rev-vdW-DF2 run on adsorbed cyclo-CCH2CH2CHCHCH2CH2CH on the (0001) surface of ruthenium finished: Bader net charge Q_ads = -0.66 e, change in work function due to adsorption of one adsorbate per 1.02 nm² = -1.30 eV, largest harmonic frequency of the adsorbed species = 2982 cm⁻¹
rev-vdW-DF2 run on CCHCHCHCHCC adsorbed on the Mo(110) surface finished: Bader net charge Q_ads = -2.52 e, change in work function due to adsorption of one adsorbate per 1.12 nm² = -0.39 eV, largest harmonic frequency of the adsorbed species = 3051 cm⁻¹
rev-vdW-DF2 run on Ir(acac)(CO)2 adsorbed on Ir(111) precovered with 7.4 O per nm², 1.61 nm² cell, acac: acetylacetonate finished: Bader net charge Q_ads = 0.08 e, adsorption-induced work function change = -0.87 eV, largest harmonic frequency of the adsorbed species = 3119 cm⁻¹
r²SCAN+rVV10 run on GaEt3 adsorbed on bare Cu(111), associative (non-dissociative) adsorption at 1.14 nm⁻² finished: sum of the net atomic Bader charges over the adsorbate = -0.20 e, work function change upon adsorption = -0.55 eV
r²SCAN+rVV10 run on SiH2(NHtBu)2 adsorbed on α-cristobalite SiO2(101) with 2.4 OSiMe3 and 2.4 OH per nm², associative (non-dissociative) adsorption at 0.61 nm⁻² (remark: distant slab atoms move, so it may depend on the cell's size; one of several forms of this termination) finished: sum of the net atomic Bader charges over the adsorbate = 0.02 e, adsorbate-induced shift of the vacuum level = -0.08 eV
rev-vdW-DF2 run on SiCl2CH3 adsorbed on the Ni(111) surface finished: Bader net charge Q_ads = 0.00 e, change in work function due to adsorption of one adsorbate per 0.85 nm² = -0.49 eV, largest harmonic frequency of the adsorbed species = 3033 cm⁻¹
rev-vdW-DF2 run on SiCl2N(CH3)2 on Si-terminated CoSi2(111) finished: Bader net charge Q_ads = -0.26 e, change in work function due to adsorption of one adsorbate per 1.12 nm² = -0.57 eV, largest harmonic frequency of the adsorbed species = 3058 cm⁻¹
r²SCAN+rVV10 run on benzaldehyde adsorbed on bare W(110), associative (non-dissociative) adsorption at 0.88 nm⁻² finished: sum of the net atomic Bader charges over the adsorbate = -1.85 e, work function change upon adsorption = -0.76 eV
r²SCAN+rVV10 run on ZrCp(NMe2)3 adsorbed on bare Co(0001), associative (non-dissociative) adsorption at 0.68 nm⁻² finished: sum of the net atomic Bader charges over the adsorbate = -0.10 e, work function change upon adsorption = -1.55 eV, absolute value of the Hirshfeld magnetic moment on the adsorbate = 0.33 μB
rev-vdW-DF2 run on CH2CCCHCHC adsorbate on the Ni/Si-terminated NiSi(111) facet finished: Bader net charge Q_ads = -3.40 e, change in work function due to adsorption of one adsorbate per 1.16 nm² = -0.50 eV, largest harmonic frequency of the adsorbed species = 3053 cm⁻¹
r²SCAN+rVV10 run on CoCp2 adsorbed on bare monoclinic ZrO2(-111), associative (non-dissociative) adsorption at 0.75 nm⁻² finished: sum of the net atomic Bader charges over the adsorbate = 0.07 e, adsorbate-induced shift of the vacuum level = -0.68 eV, absolute value of the Hirshfeld magnetic moment on the adsorbate = 0.95 μB
rev-vdW-DF2 run on RuCl on CsCl-type RuSi(110) terminated by both Ru and Si finished: Bader net charge Q_ads = -0.83 e, change in work function due to adsorption of one adsorbate per 0.97 nm² = 0.57 eV, largest harmonic frequency of the adsorbed species = 394 cm⁻¹
r²SCAN+rVV10 run on HF adsorbed on fluorinated anatase TiO2(001), with 4.7 terminal F per nm², coverage 0.78 per nm², intact (remark: the real surface's reconstruction is left out) finished: sum of the net atomic Bader charges over the adsorbate = 0.02 e, adsorbate-induced shift of the vacuum level = -0.29 eV
r²SCAN+rVV10 run on atomic O adsorbed on 4H-SiC(0001), with one H on each top Si atom, surface concentration 1.02E14 cm-2 (remark: at best metastable, as a reacted form is lower in r2SCAN+rVV10; a bond of the surface opens) finished: sum of the net atomic Bader charges over the adsorbate = -1.36 e, adsorbate-induced shift of the vacuum level = 0.05 eV, absolute value of the Hirshfeld magnetic moment on the adsorbate = 0.00 μB
rev-vdW-DF2 run on CH2CHC(O)CHCHC adsorbed on the Rh(211) surface finished: Bader net charge Q_ads = -0.85 e, change in work function due to adsorption of one adsorbate per 1.07 nm² = -0.66 eV, largest harmonic frequency of the adsorbed species = 3052 cm⁻¹
r²SCAN+rVV10 run on SF6 adsorbed on hydroxylated monoclinic HfO2(-111), with 2.3 terminal OH, 2.3 bridging OH and 2.3 H2O per nm², coverage 0.76 per nm², intact finished: sum of the net atomic Bader charges over the adsorbate = -0.03 e, adsorbate-induced shift of the vacuum level = -0.11 eV
rev-vdW-DF2 run on SiCH3 adsorbate on the silicon-terminated (111) face of TiSi2 in the C54 structure finished: Bader net charge Q_ads = -0.15 e, change in work function due to adsorption of one adsorbate per 1.36 nm² = -0.26 eV, largest harmonic frequency of the adsorbed species = 3028 cm⁻¹
r²SCAN+rVV10 run on AlMe3 adsorbed on hydroxylated hexagonal La2O3(0001), with 10.0 OH per nm², associative (non-dissociative) adsorption at 0.83 nm⁻² (remark: one of several forms of this termination; the surface is metastable, as it has a lower form; a bond of the surface opens) finished: sum of the net atomic Bader charges over the adsorbate = 0.01 e, adsorbate-induced shift of the vacuum level = 0.88 eV
r²SCAN+rVV10 run on HI adsorbed on Si(100)-(2×1) with one OH and one H per dimer, all OH on the same side of the row, associative (non-dissociative) adsorption at 0.85 nm⁻² (remark: at best metastable, as a reacted form is lower in r2SCAN+rVV10) finished: sum of the net atomic Bader charges over the adsorbate = 0.04 e, adsorbate-induced shift of the vacuum level = 0.01 eV
rev-vdW-DF2 run on CH3N(CH3)CH2CHN(CH)CH3 adsorbate on the Al/Co-terminated CoAl(110) facet finished: Bader net charge Q_ads = -0.56 e, change in work function due to adsorption of one adsorbate per 0.91 nm² = -1.75 eV, largest harmonic frequency of the adsorbed species = 3032 cm⁻¹
r²SCAN+rVV10 run on clean p(2×2) Ge(100) with tilted (buckled) surface dimers and adsorbed H2S, associative (non-dissociative) adsorption at 0.78 nm⁻² finished: sum of the net atomic Bader charges over the adsorbate = 0.13 e, adsorbate-induced shift of the vacuum level = -0.37 eV
rev-vdW-DF2 run on CH2NH2_ad on N-term. ε-TaN(10-11) finished: Bader net charge Q_ads = -0.37 e, change in work function due to adsorption of one adsorbate per 1.12 nm² = -0.76 eV, largest harmonic frequency of the adsorbed species = 3453 cm⁻¹
rev-vdW-DF2 run on Mo2N(001) slab (β phase, Mo/N termination) with MoO2(NH)Cl2 adsorbed finished: Bader net charge Q_ads = -1.82 e, change in work function due to adsorption of one adsorbate per 1.08 nm² = 1.16 eV, largest harmonic frequency of the adsorbed species = 3375 cm⁻¹
r²SCAN+rVV10 run on 1,2,4-triazole adsorbed on bare RuO2(110), coverage 0.85 per nm², intact (remark: the slab's magnetism is unchecked; the slab's magnetism is probably much exaggerated) finished: sum of the net atomic Bader charges over the adsorbate = 0.14 e, work function change upon adsorption = -0.23 eV, absolute value of the Hirshfeld magnetic moment on the adsorbate = 0.01 μB